DFT results

Ba₄Bi₂S (space group C2/m), neutral Sᵢ, 28-atom simulation cell, with respect to the elemental phases | revTPSS (remark: doubtful: it includes the strain energy of another functional's geometry) | E_form: -2.0 eV
IrRh₇ (space group Fm-3m), neutral V_Ir, 32-atom supercell, Rh-rich conditions | r²SCAN | E_form: 1.6 eV
Tl₂PbZrS₄ (space group C2/c), neutral Zr_Pb, 32-atom simulation cell, with respect to the elemental phases | r²SCAN | E_form: -1.1 eV
BaHBr2 (space group P2/m), neutral Br vacancy (14-fold site), 32-atom cell, from the pure elements | r²SCAN | E_form: 4.4 eV
MgB₂C₂ (space group Pnnm), neutral V_C, 60-atom simulation cell, with respect to the elemental phases | r²SCAN | E_form: 4.8 eV
Ti₂NbRuAl₄ (space group Pmmm), neutral Ti_Al (next to 4 Al, 4 Nb and 4 Ti), 32-atom simulation cell, with respect to the elemental phases | DFT-LDA (remark: doubtful: it includes the strain energy of another functional's geometry) | E_form: 0.5 eV
GeSi₅ (space group P6₃mc), neutral Si_Ge, 48-atom supercell, Ge-rich conditions | HSE | E_form: -0.1 eV
LaFeAl₁₁ (space group P-1), neutral Alᵢ, 26-atom simulation cell, with respect to the elemental phases | HSE (remark: doubtful: it includes the strain energy of another functional's geometry) | E_form: 2.4 eV
Cd₆S₂SeTe₃ (space group P3m1), neutral Se_Te (site 1 of 3), 36-atom simulation cell, with respect to the elemental phases | r2SCAN+rVV10 | E_form: -0.5 eV
PbNbO₃ (space group Pm-3m), neutral V_Nb, 40-atom simulation cell, with respect to the elemental phases | GGA-PBEsol | E_form: 2.2 eV
Zr6VSb2 (space group P31m), neutral H interstitial, 27-atom cell, from the pure elements | PET-MAD-S 1.6 (machine-learned potential) | E_form: -0.7 eV
Sr₂TaNbO₆ (space group P4/mmm), neutral Nb_Ta, 40-atom simulation cell, with respect to the elemental phases | MS2 (remark: doubtful: it includes the strain energy of another functional's geometry) | E_form: 0.6 eV
Ag₂Cu₃Al₈ (space group Cmmm), neutral V_Al (11-fold site), 26-atom simulation cell, with respect to the elemental phases | PET-OMAD-S (machine-learned potential) | E_form: 0.4 eV
K₂NbRuO₆ (space group Fm-3m), neutral Cᵢ, 30-atom simulation cell, with respect to the elemental phases | MACE-MPA-0 (machine-learned potential) | E_form: 2.4 eV
K₄PbF₆ (space group R-3c), neutral Cuᵢ, 44-atom simulation cell, with respect to the elemental phases | DFT-LDA (remark: doubtful: it includes the strain energy of another functional's geometry) | E_form: 2.1 eV
CrCo₂Ge Heusler alloy, neutral V_Co, 32-atom simulation cell, with respect to the elemental phases | GGA-PBEsol | E_form: 0.6 eV